DFT results

Crystal & Case & Method & Remark & Vacuum work function [eV] \\
\hline
PtNiSe2 & nanosheet & optB88-vdW & doubtful & 5.1 \\
TaS2 & nanosheet, bilayer, 180° twist, S on top of Ta & DFT (LDA) & - & 6.3 \\
GeGaSbTe4 & nanosheet, 2L, parallel orientation, Te eclipsing Te & rVV10 & doubtful & 5.0 \\
ZnIn2S4 & sheet, two layers, turned 180°, S over a deeper S & DFT-PBEsol & doubtful & 6.9 \\
FeI2 & sheet, two layers, parallel, I over I & DFT-r2SCAN & - & 5.0 \\
ZnAl2S4 & nanosheet, 180°-twisted bilayer, S-on-S stacking & DFT-HSE06 & doubtful: this k-mesh is coarse for a metal & 3.1 \\
PtClBr & nanosheet, two monolayers in the same orientation, bromine above chlorine & r2SCAN+rVV10 & doubtful & 5.4 \\
SnSeTe & nanosheet, 2L, parallel orientation, Te eclipsing Te & DFT (LDA) & doubtful & 5.6 \\